Calculated properties

Calculations on a (100) slab of SnAlY₂Ge₂ (C2/m, No. 12) (15.6 Å slab) with PBE yield a work function φ of 2.96 eV. With LDA, we obtain for Sn₄GeSeTe₄ (R3m, No. 160) a theoretical Eg^dir of 0.368 eV. Calculations on a (001) slab of ordered NiGe₀.₅Si₀.₅ (P2₁, No. 4) (4.6 Å slab) with LDA yield a surface energy per unit area of 0.94 J/m². Calculations on a (110) slab of tetrataenite (FeNi) (7.1 Å slab) with PBE yield a mean nearest-neighbour distance of 2.470 angstrom, a height difference between the highest and lowest nuclei in the film of 5.288 angstrom and a minimum interatomic distance of 2.462 angstrom. Calculations on Sr2HfRuO6 (P4/mmm) with LDA (remark: doubtful: it includes the strain energy of another functional's geometry) yield an E_form of -3.12 eV/atom. Calculations on a (0001)-oriented slab of vanadium disilicide (VSi₂) (thickness ≈ 8 Å, W substituted for the outermost V) with PBEsol yield a mean nearest-neighbour distance of 2.469 angstrom, a vertical height h between the lowest and highest atoms of 6.609 angstrom and a nearest-neighbour separation between a substitutional atom and the host film of 2.433 angstrom. With WC, we obtain for the (110) surface of SC16 GaAs (Pa-3) (9.7 Å film) (remark: doubtful: it includes the strain energy of another functional's geometry) a surface energy per unit area of 0.73 J/m². In the lab, GaAs (F-43m) shows a surface energy of 0.76 J/m² (single crystal, (110) face, double cantilever beam). Calculations on a (010) slab of ZnPbS₂ (Cm, No. 8) (3.7 Å slab) with LDA yield an E_vac − E_VBM of 5.76 eV. With LDA, we obtain for Pt₃V (Pm-3m, No. 221) a magnetic moment of 0.30 μ_B/atom. In the lab, Pt3V (Pm-3m) shows a saturation moment per atom of 0.0253 μB (Cu3Au type, atomically ordered). Calculations on a 2D slab of BiSbI₆ (R3, No. 146) (2 monolayers) with PBE+D3(BJ) yield a mean nearest-neighbour distance of 3.043 angstrom, a vertical height h between the lowest and highest atoms of 10.49 angstrom and a mean interlayer d-spacing of 6.885 angstrom. With LDA, we obtain for VZrP (Pnma, No. 62) (remark: doubtful: it includes the strain energy of another functional's geometry) an E_form of -1.23 eV/atom. Calculations on Nb₆AsP₅ (Imm2, No. 44) with PET-OMAD-S (machine-learned potential) yield a cell volume per atom of 15.8 Å³/atom.